Relaxed structures from a DFT study of P on Se's site in MgZn7Se8 (F-43m)

They can include metastable forms and reference structures, such as a clean host or a free molecule. Learned potentials proposed many of the starting structures, and made any amorphous part.

A periodic cell (Mg4PSe31Zn28, charge -1), relaxed in r2SCAN:
64
Lattice="0 11.4043 0 -11.4043 0 0 0 0 11.4043" pbc="T T T"
Mg -11.356 0.049 0.027
Zn -5.722 0.002 0
Zn -2.837 2.857 0.006
Zn 0.001 5.685 0
Zn -8.551 8.571 0.008
Zn -2.849 8.556 0.006
Zn -8.657 2.754 0.122
P -9.97 1.435 1.437
Se -4.276 1.433 1.424
Se -7.156 4.25 1.443
Se -1.416 4.272 1.438
Se -9.973 7.131 1.425
Se -7.133 9.99 1.439
Se -1.452 9.955 1.438
Se -4.244 7.162 1.457
Zn -8.652 0.12 2.747
Zn -11.291 2.749 2.75
Zn -2.829 0.012 2.848
Zn -2.841 5.699 2.841
Zn -11.394 8.578 2.849
Zn -5.708 8.563 2.843
Zn -5.723 2.859 2.855
Zn -8.548 5.681 2.855
Se -7.159 1.452 4.241
Se -9.956 4.247 4.241
Se -1.452 7.17 4.235
Se -4.236 9.953 4.235
Se -1.413 1.454 4.263
Se -4.269 4.283 4.273
Se -7.125 7.136 4.275
Se -9.953 9.996 4.262
Zn -11.399 0.007 5.676
Mg -5.699 0.009 5.691
Zn -2.843 2.846 5.697
Zn -8.549 2.859 5.68
Mg -11.397 5.706 5.691
Zn -5.704 5.702 5.7
Zn -8.562 8.566 5.695
Zn -2.848 8.558 5.696
Se -9.972 1.433 7.123
Se -7.126 4.282 7.131
Se -4.271 7.135 7.125
Se -1.419 9.986 7.119
Se -4.244 1.463 7.156
Se -1.45 4.251 7.154
Se -9.943 7.162 7.154
Se -7.155 9.956 7.155
Zn -2.852 0.004 8.55
Zn -11.401 8.553 8.549
Zn -8.547 0.009 8.567
Zn -5.712 2.839 8.562
Zn -11.398 2.857 8.565
Zn -8.566 5.697 8.563
Zn -2.849 5.698 8.553
Zn -5.707 8.557 8.554
Se -1.462 1.455 9.937
Se -4.243 4.244 9.944
Se -7.162 7.165 9.945
Se -9.951 9.944 9.936
Se -7.136 1.446 9.989
Se -9.962 4.271 9.986
Se -1.424 7.131 9.974
Se -4.274 9.982 9.975
Mg -5.702 5.704 11.403

A periodic cell (Mg4PSe31Zn28, charge +1), relaxed in r2SCAN:
64
Lattice="0 11.4043 0 -11.4043 0 0 0 0 11.4043" pbc="T T T"
Zn -2.931 8.516 0.016
Mg -0.499 0.177 0.175
Zn -8.451 8.655 0.155
P -9.689 0.914 0.905
Se -4.26 1.446 1.444
Se -7.225 4.183 1.43
Se -1.414 4.281 1.362
Se -9.958 7.163 1.423
Se -4.256 7.07 1.458
Se -6.896 9.926 1.507
Se -1.586 9.851 1.548
Zn -8.523 11.36 2.674
Zn -8.535 5.705 2.814
Zn -5.739 2.85 2.852
Zn -2.843 5.672 2.853
Zn -11.397 8.533 2.883
Zn -5.604 8.455 2.934
Zn -2.944 11.366 2.896
Zn -0.284 3.034 3.047
Se -7.23 1.435 4.177
Se -9.93 4.188 4.183
Se -9.941 9.987 4.223
Se -1.42 1.353 4.285
Se -4.278 4.261 4.257
Se -7.138 7.104 4.295
Se -1.456 7.135 4.254
Se -4.268 9.926 4.336
Zn -8.539 2.814 5.706
Zn -2.85 2.847 5.673
Mg -11.361 5.678 5.671
Zn -5.692 5.689 5.693
Zn -2.846 8.529 5.72
Zn -8.556 8.59 5.675
Zn -11.301 11.381 5.695
Mg -5.812 11.399 5.703
Se -4.258 1.457 7.072
Se -7.141 4.298 7.103
Se -1.458 4.256 7.124
Se -4.294 7.135 7.133
Se -1.416 10.02 7.114
Se -9.962 1.428 7.158
Se -9.925 7.169 7.162
Se -7.249 9.963 7.23
Zn -0.312 8.267 8.279
Zn -2.935 0.008 8.518
Zn -5.607 2.932 8.456
Zn 0.001 2.882 8.532
Zn -2.853 5.707 8.527
Zn -8.561 5.676 8.589
Zn -5.74 8.551 8.552
Zn -8.45 0.156 8.651
Se -1.589 1.549 9.846
Se -6.901 1.512 9.923
Se -4.272 4.334 9.927
Se -9.948 4.229 9.98
Se -1.427 7.107 10.024
Se -7.253 7.235 9.956
Se -4.266 9.949 9.951
Se -9.701 10.606 10.602
Zn -8.52 2.683 11.358
Zn -2.945 2.895 11.369
Zn -11.302 5.692 11.39
Mg -5.813 5.711 11.395
Zn -5.638 11.401 11.395

A periodic cell (Mg4PSe31Zn28, charge +3), relaxed in r2SCAN:
64
Lattice="0 11.4043 0 -11.4043 0 0 0 0 11.4043" pbc="T T T"
Zn -11.312 5.684 0.011
Zn -2.924 8.511 0.026
Mg -0.472 0.037 0.068
Zn -8.447 8.578 0.154
P -9.515 0.8 0.812
Se -4.256 1.459 1.447
Se -7.246 4.169 1.413
Se -1.445 4.312 1.378
Se -9.971 7.153 1.435
Se -4.292 7.119 1.466
Se -6.928 9.961 1.48
Se -1.581 9.863 1.566
Zn -5.748 2.848 2.835
Zn -8.536 5.697 2.817
Zn -8.568 11.292 2.785
Zn -2.885 5.701 2.876
Zn -0.022 8.501 2.889
Zn -2.951 11.387 2.899
Zn -5.636 8.497 2.962
Zn -0.328 3.092 3.099
Se -7.26 1.44 4.157
Se -9.929 4.2 4.186
Se -9.969 9.942 4.25
Se -1.428 1.365 4.289
Se -4.305 4.257 4.253
Se -7.141 7.103 4.292
Se -1.48 7.135 4.27
Se -4.27 9.944 4.328
Mg -5.795 0.015 5.704
Zn -8.558 2.818 5.717
Zn -2.847 2.867 5.682
Mg -11.348 5.696 5.687
Zn -5.687 5.683 5.708
Zn -2.869 8.537 5.73
Zn -8.531 8.572 5.704
Zn -11.316 11.38 5.703
Se -9.982 1.432 7.145
Se -4.253 1.482 7.09
Se -7.15 4.294 7.097
Se -1.455 4.267 7.125
Se -4.299 7.135 7.138
Se -1.431 10.024 7.112
Se -9.918 7.178 7.179
Se -7.22 9.968 7.215
Zn -0.326 8.262 8.261
Zn -2.911 0.024 8.523
Zn -0.004 2.882 8.523
Zn -5.602 2.963 8.463
Zn -2.846 5.705 8.534
Zn -8.421 0.18 8.568
Zn -8.551 5.679 8.584
Zn -5.728 8.543 8.564
Se -6.89 1.499 9.899
Se -1.558 1.561 9.876
Se -4.257 4.335 9.934
Se -9.958 4.232 9.972
Se -1.424 7.11 10.028
Se -7.237 7.22 9.951
Se -4.254 9.965 9.956
Se -9.636 10.576 10.539
Zn -8.522 2.713 11.307
Zn -5.601 0.024 11.399
Zn -2.939 2.9 11.379
Mg -5.808 5.702 11.393

A periodic cell (Mg4PSe31Zn28, atomic moments summing to 0.6 μB), relaxed in r2SCAN:
64
Lattice="0 11.4043 0 -11.4043 0 0 0 0 11.4043" pbc="T T T"
Zn -8.614 2.794 0.038
Zn -2.849 2.865 0.011
Zn -8.53 8.54 -0.001
Zn -2.833 8.572 0.006
Mg -11.357 0.035 0.058
Se -4.278 1.432 1.422
Se -7.166 4.244 1.441
Se -1.434 4.295 1.43
Se -9.974 7.13 1.422
Se -4.233 7.169 1.448
Se -7.115 9.968 1.427
P -9.864 1.541 1.518
Se -1.438 9.966 1.473
Zn -11.388 2.774 2.748
Zn -8.639 0.009 2.751
Zn -5.727 2.853 2.841
Zn -8.553 5.686 2.846
Zn -2.841 0.021 2.861
Zn -2.861 5.707 2.858
Zn -5.692 8.547 2.854
Zn -11.394 8.555 2.864
Se -7.192 1.449 4.206
Se -9.96 4.22 4.208
Se -1.464 7.17 4.245
Se -4.234 9.952 4.239
Se -1.421 1.445 4.275
Se -4.283 4.268 4.274
Se -7.13 7.126 4.272
Se -9.966 9.979 4.277
Zn -11.397 0.011 5.681
Mg -5.709 0.005 5.684
Zn -8.565 2.844 5.675
Zn -2.846 2.847 5.706
Zn -5.705 5.698 5.698
Mg 0 5.698 5.689
Zn -8.555 8.558 5.703
Zn -2.847 8.569 5.711
Se -9.974 1.431 7.122
Se -7.13 4.267 7.108
Se -4.271 7.131 7.122
Se -1.408 9.996 7.13
Se -4.232 1.451 7.164
Se -1.452 4.245 7.162
Se -9.949 7.171 7.165
Se -7.159 9.955 7.156
Zn -5.702 2.845 8.546
Zn -8.554 5.694 8.542
Zn -5.693 8.569 8.545
Zn -8.535 0.023 8.554
Zn -2.826 0 8.577
Zn -11.383 2.866 8.559
Zn -2.843 5.705 8.552
Zn -11.4 8.576 8.575
Se -4.237 4.242 9.933
Se -7.151 7.161 9.921
Se -7.121 1.445 9.973
Se -1.425 1.476 9.972
Se -9.961 4.285 9.972
Se -1.415 7.136 9.982
Se -9.919 9.973 9.967
Se -4.269 9.991 9.984
Zn -5.722 0.01 11.403
Zn -11.396 5.687 11.402
Mg -5.698 5.704 11.393

A periodic cell (Mg4PSe31Zn28, charge +2, atomic moments summing to 0.6 μB), relaxed in r2SCAN:
64
Lattice="0 11.4043 0 -11.4043 0 0 0 0 11.4043" pbc="T T T"
Zn -11.315 5.686 0.001
Zn -2.926 8.512 0.023
Mg -0.475 0.038 0.069
Zn -8.443 8.572 0.176
P -9.486 0.809 0.796
Se -4.262 1.446 1.443
Se -7.243 4.174 1.425
Se -1.433 4.294 1.378
Se -9.976 7.154 1.437
Se -4.282 7.1 1.464
Se -6.917 9.945 1.483
Se -1.578 9.86 1.564
Zn -5.743 2.844 2.837
Zn -8.54 5.703 2.819
Zn -8.55 11.274 2.773
Zn -2.88 5.691 2.868
Zn -0.022 8.509 2.894
Zn -2.947 11.387 2.899
Zn -5.617 8.484 2.958
Zn -0.328 3.118 3.126
Se -7.257 1.434 4.159
Se -9.928 4.217 4.21
Se -9.973 9.952 4.25
Se -1.426 1.369 4.293
Se -4.303 4.258 4.253
Se -7.141 7.107 4.291
Se -1.479 7.133 4.271
Se -4.265 9.944 4.334
Mg -5.803 0.012 5.696
Zn -8.552 2.817 5.709
Zn -2.865 2.868 5.682
Mg -11.364 5.7 5.695
Zn -5.695 5.692 5.696
Zn -2.866 8.536 5.731
Zn -8.538 8.578 5.689
Zn -11.318 11.387 5.703
Se -9.977 1.436 7.149
Se -4.262 1.469 7.086
Se -7.146 4.293 7.1
Se -1.464 4.264 7.13
Se -4.302 7.136 7.138
Se -1.422 10.022 7.12
Se -9.917 7.179 7.178
Se -7.227 9.963 7.215
Zn -0.324 8.257 8.269
Zn -2.923 0.023 8.519
Zn -0.011 2.885 8.519
Zn -5.602 2.958 8.46
Zn -2.856 5.716 8.531
Zn -8.419 0.188 8.561
Zn -8.552 5.674 8.583
Zn -5.732 8.553 8.555
Se -6.899 1.506 9.908
Se -1.559 1.55 9.877
Se -4.261 4.334 9.937
Se -9.967 4.238 9.966
Se -1.424 7.108 10.031
Se -7.243 7.225 9.953
Se -4.251 9.952 9.951
Se -9.631 10.584 10.55
Zn -8.515 2.749 11.284
Zn -5.603 0.01 11.38
Zn -2.946 2.895 11.382
Mg -5.808 5.702 11.399

A periodic cell (Mg4PSe31Zn28, charge -1), relaxed in r2SCAN:
64
Lattice="0 11.4043 0 -11.4043 0 0 0 0 11.4043" pbc="T T T"
Zn -8.552 2.852 0
Se -4.275 1.423 1.424
Se -7.152 4.251 1.449
Se -1.427 4.274 1.424
Se -9.98 7.129 1.424
Se -7.128 9.977 1.425
Se -9.946 1.457 1.458
Se -4.247 7.157 1.457
Se -1.457 9.947 1.451
Zn -0.004 2.85 2.855
Zn -5.699 2.855 2.855
Zn -8.55 5.704 2.854
Zn -2.855 5.699 2.869
Zn -5.705 8.548 2.87
Zn -0.016 8.54 2.858
Zn -8.554 11.4 2.855
Zn -2.864 11.387 2.858
Se -7.16 1.457 4.244
Se -9.947 4.243 4.244
Se -1.429 1.422 4.273
Se -4.287 4.277 4.28
Se -7.126 7.114 4.28
Se -1.472 7.17 4.251
Se -4.233 9.932 4.251
Se -9.982 9.976 4.273
Zn -8.55 2.854 5.712
Zn -2.853 2.86 5.706
Mg -0.016 5.703 5.7
Zn -8.544 8.551 5.705
Mg -5.701 11.387 5.699
Zn -0.013 11.391 5.714
Zn -5.605 5.799 5.799
Zn -2.957 8.448 5.798
Se -9.978 1.424 7.127
Se -7.12 4.283 7.111
P -4.28 7.123 7.132
Se -1.437 9.966 7.116
Se -4.247 1.453 7.159
Se -1.461 4.247 7.169
Se -9.95 7.158 7.16
Se -7.154 9.939 7.167
Zn -2.95 5.787 8.449
Zn -0.009 2.852 8.549
Zn -5.613 8.452 8.452
Zn -8.548 11.391 8.547
Zn -5.701 2.867 8.552
Zn -8.536 5.703 8.552
Zn -0.021 8.548 8.556
Zn -2.855 11.383 8.555
Se -1.46 1.453 9.945
Se -4.225 4.248 9.934
Se -7.155 7.179 9.935
Se -9.95 9.944 9.944
Se -7.128 1.428 9.973
Se -9.975 4.276 9.973
Se -1.435 7.114 9.97
Se -4.289 9.968 9.97
Zn -2.861 2.852 11.397
Mg -5.696 5.707 11.377
Zn -0.01 5.707 11.396
Zn -8.552 8.544 11.397
Zn -2.854 8.548 11.39
Zn -5.698 11.394 11.396
Mg -0.001 11.403 11.4

A periodic cell (Mg4PSe31Zn28, charge +1), relaxed in r2SCAN:
64
Lattice="0 11.4043 0 -11.4043 0 0 0 0 11.4043" pbc="T T T"
Mg -0.021 0.015 0.009
Zn -8.556 2.853 0.015
Zn -8.623 8.563 0.035
Zn -11.304 5.622 0.088
Zn -6.006 0.289 0.297
Se -4.255 1.446 1.439
Se -1.423 4.26 1.447
Se -4.221 7.168 1.411
Se -1.52 9.943 1.411
Se -9.942 1.46 1.462
Se -7.166 4.258 1.471
Se -9.995 7.145 1.492
Se -7.124 9.945 1.457
Zn -2.842 5.738 2.831
Zn -8.571 0.007 2.869
Zn -11.383 2.859 2.868
Zn -5.713 2.868 2.868
Zn -8.572 5.714 2.865
Zn -0.108 8.549 2.861
Zn -5.597 8.56 2.856
Zn -2.852 11.372 2.883
Se -10.01 9.976 4.207
Se -1.427 1.447 4.26
Se -7.173 1.476 4.252
Se -9.941 4.259 4.263
Se -4.253 4.286 4.282
Se -7.115 7.176 4.26
Se -1.542 7.19 4.302
Se -4.212 9.938 4.29
Zn -6.009 5.423 5.438
Zn -11.31 0.088 5.628
Zn -2.841 2.83 5.739
Zn -8.579 2.852 5.725
Mg -0.051 5.697 5.693
Zn -8.65 8.56 5.661
Mg -5.712 11.398 5.694
Zn -2.828 8.62 5.874
Se -9.941 7.124 7.131
Se -7.304 10.003 7.093
Se -1.202 10.038 7.058
Se -4.226 1.414 7.165
Se -10.002 1.493 7.152
Se -7.122 4.253 7.183
Se -1.545 4.309 7.185
P -4.012 7.709 7.695
Zn -6.15 8.303 8.291
Zn -2.733 11.33 8.429
Zn -0.108 2.868 8.55
Zn -8.625 0.032 8.566
Zn -5.596 2.85 8.572
Zn -8.639 5.66 8.573
Zn -2.838 5.885 8.611
Zn -11.334 8.544 8.551
Se -4.019 9.407 9.399
Se -7.116 1.449 9.946
Se -1.519 1.42 9.938
Se -4.208 4.296 9.933
Se -9.998 4.202 9.982
Se -7.294 7.107 9.999
Se -1.206 7.055 10.036
Se -9.943 9.97 9.971
Zn -2.735 8.431 11.324
Zn -2.852 2.885 11.373
Mg -5.707 5.702 11.391

A periodic cell (Mg4PSe31Zn28, charge +1, atomic moments summing to 1.4 μB), relaxed in r2SCAN:
64
Lattice="0 11.4043 0 -11.4043 0 0 0 0 11.4043" pbc="T T T"
Zn -8.555 2.848 0.002
Zn -2.854 8.549 0
Se -4.275 1.425 1.423
Se -1.43 4.278 1.427
Se -9.978 7.128 1.422
Se -7.125 9.974 1.427
Se -9.942 1.461 1.458
Se -7.156 4.248 1.452
Se -4.244 7.159 1.457
Se -1.454 9.949 1.45
Zn -0.001 2.849 2.855
Zn -5.711 2.852 2.856
Zn -8.551 5.693 2.856
Zn -2.853 5.712 2.865
Zn -5.692 8.55 2.865
Zn -0.011 8.546 2.854
Zn -8.555 11.402 2.854
Zn -2.857 11.391 2.854
Se -7.158 1.457 4.244
Se -9.946 4.246 4.244
Se -1.469 7.176 4.245
Se -4.228 9.934 4.245
Se -1.426 1.427 4.271
Se -4.28 4.29 4.288
Se -7.114 7.123 4.288
Se -9.977 9.978 4.271
Zn -2.854 2.85 5.706
Zn -8.552 2.851 5.701
Mg -0.013 5.712 5.698
Zn -8.554 8.55 5.706
Mg -5.692 11.39 5.699
Zn -0.01 11.394 5.708
Zn -5.643 5.76 5.798
Zn -2.931 8.472 5.771
Se -9.976 1.426 7.123
Se -7.122 4.282 7.119
P -4.261 7.142 7.114
Se -1.434 9.969 7.114
Se -4.244 1.457 7.159
Se -1.473 4.257 7.163
Se -9.947 7.16 7.159
Se -7.145 9.929 7.164
Zn -2.949 5.753 8.488
Zn -5.65 8.453 8.489
Zn -0.016 8.549 8.544
Zn -2.854 11.387 8.544
Zn -5.699 2.855 8.551
Zn -0.01 2.85 8.559
Zn -8.549 5.705 8.551
Zn -8.553 11.393 8.559
Se -1.466 1.457 9.937
Se -4.233 4.244 9.935
Se -7.159 7.169 9.936
Se -9.946 9.938 9.937
Se -7.125 1.425 9.972
Se -9.978 4.278 9.972
Se -1.444 7.122 9.958
Se -4.281 9.959 9.958
Mg 0.001 0 11.399
Zn -2.854 2.848 11.402
Mg -5.698 5.705 11.39
Zn -0.013 5.692 11.399
Zn -8.555 8.55 11.402
Zn -5.712 11.39 11.399

A periodic cell (Mg4PSe31Zn28, charge +3), relaxed in r2SCAN:
64
Lattice="0 11.4043 0 -11.4043 0 0 0 0 11.4043" pbc="T T T"
Mg -0.019 0.01 0.003
Zn -8.578 2.837 0.011
Zn -11.34 5.599 0.049
Mg -5.715 5.689 0.03
Zn -8.637 8.56 0.042
Zn -6.021 0.298 0.303
Se -4.257 1.443 1.438
Se -4.225 7.167 1.431
Se -1.513 9.952 1.419
Se -9.949 1.453 1.459
Se -7.179 4.228 1.47
Se -1.426 4.271 1.452
Se -10.029 7.137 1.458
Se -7.13 9.938 1.455
Zn -8.588 5.684 2.834
Zn -2.835 5.739 2.849
Zn -8.571 0 2.869
Zn -11.379 2.847 2.863
Zn -5.698 2.857 2.875
Zn -5.604 8.546 2.869
Zn -0.108 8.565 2.865
Zn -2.851 11.375 2.882
Se -7.183 1.481 4.241
Se -7.14 7.161 4.231
Se -9.993 9.966 4.21
Se -1.435 1.456 4.259
Se -9.959 4.263 4.251
Se -4.247 4.29 4.281
Se -1.546 7.208 4.308
Se -4.216 9.946 4.295
Zn -6.039 5.393 5.405
Zn -11.308 0.075 5.596
Mg -5.711 0.016 5.687
Zn -2.845 2.827 5.741
Zn -8.577 2.863 5.703
Mg -0.058 5.7 5.688
Zn -8.641 8.536 5.657
Zn -2.826 8.637 5.856
Se -9.99 1.473 7.122
Se -9.943 7.121 7.121
Se -7.263 9.972 7.074
Se -1.194 10.05 7.055
Se -4.233 1.433 7.163
Se -7.129 4.254 7.179
Se -1.554 4.318 7.196
P -3.921 7.764 7.761
Zn -2.708 11.378 8.391
Zn -0.078 2.842 8.542
Zn -6.134 8.412 8.453
Zn -11.309 8.55 8.523
Zn -8.589 0.021 8.551
Zn -5.607 2.848 8.574
Zn -8.647 5.659 8.551
Zn -2.861 5.804 8.663
Se -3.987 9.446 9.408
Se -1.516 1.438 9.925
Se -7.127 1.454 9.944
Se -9.93 9.971 9.946
Se -10.004 4.209 9.966
Se -4.227 4.281 9.964
Se -7.292 7.087 10.004
Se -1.229 7.086 10.001
Zn -2.835 2.875 11.4
Zn -2.737 8.426 11.377

A periodic cell (Mg4PSe31Zn28, atomic moments summing to 0.7 μB), relaxed in r2SCAN with forces of up to 0.15 eV/Å left:
64
Lattice="0 11.4043 0 -11.4043 0 0 0 0 11.4043" pbc="T T T"
Zn -8.552 2.852 0.002
Se -4.275 1.427 1.42
Se -1.427 4.277 1.421
Se -9.975 7.129 1.419
Se -1.459 9.942 1.442
Se -7.125 9.975 1.422
Se -9.941 1.461 1.458
Se -7.146 4.257 1.452
Se -4.245 7.158 1.454
Zn -0.014 8.541 2.848
Zn -2.861 11.387 2.847
Zn -5.703 2.855 2.854
Zn -0.002 2.85 2.85
Zn -8.547 5.699 2.856
Zn -2.849 5.709 2.859
Zn -5.694 8.553 2.861
Zn -8.553 11.4 2.851
Se -7.154 1.46 4.242
Se -9.942 4.249 4.242
Se -1.467 7.174 4.245
Se -4.229 9.936 4.246
Se -1.425 1.423 4.265
Se -4.274 4.292 4.29
Se -7.108 7.127 4.294
Se -9.979 9.976 4.266
Zn -2.848 2.848 5.703
Zn -8.552 2.85 5.701
Mg -0.015 5.708 5.695
Zn -8.552 8.554 5.705
Mg -5.695 11.388 5.696
Zn -0.007 11.396 5.704
Zn -5.63 5.764 5.799
Zn -2.935 8.468 5.777
Se -9.975 1.428 7.123
Se -7.12 4.284 7.12
P -4.256 7.148 7.126
Se -1.432 9.97 7.114
Se -4.243 1.454 7.158
Se -1.452 4.24 7.161
Se -9.948 7.159 7.158
Se -7.16 9.95 7.164
Zn -2.947 5.744 8.428
Zn -5.65 8.455 8.432
Zn -0.004 2.846 8.55
Zn -0.017 8.549 8.547
Zn -8.556 11.397 8.549
Zn -2.854 11.385 8.547
Zn -5.697 2.855 8.553
Zn -8.545 5.708 8.554
Se -1.46 1.455 9.941
Se -4.225 4.248 9.93
Se -1.447 7.114 9.949
Se -7.153 7.178 9.93
Se -9.949 9.943 9.942
Se -7.127 1.429 9.976
Se -9.974 4.278 9.975
Se -4.288 9.958 9.954
Zn -2.859 2.85 11.39
Mg -5.693 5.709 11.373
Zn -0.016 5.697 11.386
Zn -8.551 8.544 11.39
Zn -2.86 8.541 11.384
Zn -5.706 11.388 11.387
Mg 0 11.403 11.397

A periodic cell (Mg4PSe31Zn28, charge +2, atomic moments summing to 0.7 μB), relaxed in r2SCAN with forces of up to 0.12 eV/Å left:
64
Lattice="0 11.4043 0 -11.4043 0 0 0 0 11.4043" pbc="T T T"
Mg -0.015 0.016 0.009
Zn -8.569 2.84 0.015
Mg -5.714 5.69 0.016
Zn -8.629 8.571 0.041
Zn -11.331 5.603 0.052
Zn -6.014 0.299 0.304
Se -4.257 1.445 1.443
Se -1.424 4.266 1.45
Se -4.226 7.164 1.422
Se -1.512 9.95 1.418
Se -9.946 1.458 1.464
Se -7.173 4.236 1.468
Se -10.019 7.137 1.462
Se -7.124 9.945 1.459
Zn -8.584 5.691 2.837
Zn -2.838 5.736 2.842
Zn -8.57 0.011 2.87
Zn -11.38 2.857 2.867
Zn -5.713 2.859 2.873
Zn -5.604 8.548 2.863
Zn -0.105 8.555 2.866
Zn -2.851 11.376 2.883
Se -7.134 7.163 4.242
Se -10 9.976 4.206
Se -7.179 1.478 4.251
Se -1.43 1.452 4.257
Se -9.948 4.261 4.258
Se -4.248 4.281 4.276
Se -1.549 7.199 4.308
Se -4.219 9.941 4.291
Zn -6.033 5.391 5.4
Zn -11.305 0.088 5.607
Mg -5.71 0.007 5.689
Zn -2.844 2.826 5.735
Zn -8.579 2.86 5.713
Mg -0.052 5.7 5.686
Zn -8.65 8.55 5.653
Zn -2.819 8.649 5.862
Se -9.993 1.482 7.138
Se -9.939 7.121 7.123
Se -7.269 9.972 7.085
Se -1.199 10.057 7.06
Se -4.23 1.425 7.159
Se -7.123 4.256 7.178
Se -1.554 4.317 7.185
P -3.942 7.76 7.753
Zn -6.149 8.333 8.387
Zn -2.712 11.379 8.41
Zn -0.1 2.853 8.546
Zn -11.311 8.56 8.523
Zn -8.595 0.029 8.558
Zn -5.606 2.845 8.563
Zn -8.65 5.652 8.557
Zn -2.856 5.808 8.659
Se -3.989 9.444 9.402
Se -1.514 1.434 9.942
Se -7.118 1.452 9.946
Se -10.002 4.198 9.971
Se -4.231 4.276 9.956
Se -7.302 7.083 10.011
Se -1.228 7.087 10.005
Se -9.931 9.976 9.956
Zn -2.843 2.879 11.395
Zn -2.74 8.433 11.365

A periodic cell (Mg4PSe31Zn28, charge +1), relaxed in r2SCAN:
64
Lattice="0 11.4043 0 -11.4043 0 0 0 0 11.4043" pbc="T T T"
Zn -8.579 8.582 0.01
Zn -2.816 8.603 0.005
Zn -5.736 11.401 0.014
Zn -8.561 2.915 0.119
Mg -11.366 0.167 0.166
Se -1.578 4.335 1.336
Se -4.268 1.403 1.405
Se -6.965 4.287 1.37
Se -9.985 7.107 1.414
Se -4.247 7.252 1.462
Se -7.209 10.041 1.454
Se -1.41 9.995 1.485
P -9.768 1.955 1.933
Zn -0.51 2.667 2.665
Zn -8.446 5.665 2.677
Zn -5.64 2.854 2.844
Zn -8.574 0.146 2.91
Zn -2.929 5.739 2.852
Zn -11.363 8.575 2.852
Zn -5.805 8.555 2.852
Zn -2.946 11.321 2.86
Se -9.758 3.694 3.686
Se -1.415 7.131 4.2
Se -1.567 1.338 4.337
Se -6.963 1.382 4.278
Se -4.277 4.297 4.298
Se -7.205 7.079 4.272
Se -4.262 9.842 4.259
Se -9.965 10.013 4.274
Zn -8.451 2.673 5.663
Zn -2.922 2.845 5.741
Zn -5.733 5.696 5.707
Mg -0.033 5.699 5.699
Zn -2.816 8.504 5.71
Zn -8.578 8.569 5.702
Zn -0.008 11.373 5.716
Mg -5.6 11.318 5.796
Se -9.983 1.418 7.109
Se -1.416 4.204 7.13
Se -7.208 4.268 7.077
Se -4.285 7.121 7.121
Se -9.965 7.152 7.147
Se -1.431 9.972 7.142
Se -4.242 1.461 7.25
Se -7.189 9.938 7.187
Zn -2.817 5.706 8.51
Zn -8.575 0.005 8.582
Zn -11.366 2.85 8.573
Zn -5.804 2.842 8.557
Zn -8.579 5.701 8.565
Zn -5.708 8.561 8.563
Zn -0.006 8.586 8.591
Zn -2.816 11.401 8.609
Se -4.268 4.259 9.84
Se -7.196 7.192 9.934
Se -7.199 1.444 10.039
Se -1.412 1.486 9.991
Se -9.971 4.282 10.002
Se -1.433 7.144 9.971
Se -9.991 10.036 10.034
Se -4.281 9.993 9.994
Zn -2.956 2.851 11.32
Mg -5.604 5.804 11.311
Zn -0.016 5.706 11.377

A periodic cell (Mg4PSe31Zn28, charge +1), relaxed in r2SCAN with forces of up to 0.11 eV/Å left:
64
Lattice="0 11.4043 0 -11.4043 0 0 0 0 11.4043" pbc="T T T"
Zn -2.801 2.876 0.002
Mg -5.717 5.68 0.021
Zn -0.016 5.725 0.051
Mg -0.028 11.32 0.085
Se -4.269 1.458 1.386
Se -9.984 7.187 1.421
Se -6.996 9.942 1.377
Se -1.666 9.91 1.371
Se -7.201 4.226 1.504
Se -1.328 4.207 1.466
Se -4.24 7.078 1.481
P -10.231 0.848 2.074
Zn -8.092 0.298 2.595
Zn -0.113 8.653 2.722
Zn -2.903 0.016 2.843
Zn -2.743 5.694 2.846
Zn -5.6 2.894 2.852
Zn -8.663 5.703 2.854
Zn -5.641 8.52 2.862
Zn -11.402 2.662 2.955
Se -10.227 10.54 3.73
Se -9.963 4.204 4.242
Se -7.131 7.093 4.239
Se -1.393 7.212 4.225
Se -7.007 1.545 4.304
Se -4.244 4.351 4.271
Se -4.232 9.915 4.252
Se -1.643 1.493 4.356
Zn -0.117 0.111 5.639
Zn -8.529 2.882 5.699
Zn -5.678 5.695 5.713
Mg -0.008 5.681 5.673
Zn -2.825 8.533 5.705
Mg -5.637 11.384 5.72
Zn -2.961 2.923 5.796
Zn -8.252 8.229 5.996
Se -9.984 1.435 7.07
Se -7.105 4.281 7.15
Se -4.262 7.127 7.128
Se -1.376 9.977 7.093
Se -4.241 1.44 7.231
Se -1.463 4.263 7.179
Se -9.977 7.131 7.191
Se -7.159 9.965 7.173
Zn -0.011 2.817 8.517
Zn -8.65 11.396 8.522
Zn -2.76 0.008 8.561
Zn -5.682 2.841 8.578
Zn -8.553 5.673 8.581
Zn -2.866 5.69 8.578
Zn -5.679 8.539 8.562
Zn -0.018 8.572 8.588
Se -7.154 7.151 9.944
Se -4.245 9.975 9.91
Se -7.135 1.363 9.952
Se -1.39 1.456 9.987
Se -4.244 4.236 9.972
Se -10.016 4.266 9.988
Se -1.429 7.111 9.979
Se -9.95 9.944 9.961
Zn -8.275 3.093 11.122
Zn -2.959 8.465 11.353
Zn -8.528 8.568 11.394
Zn -5.613 11.384 11.366
